In₅P₃Sb₂(100) surface [I-4m2, no. 119], 8.7 Å film by PBE+D3 => E_vac − E_CBM 3.8 eV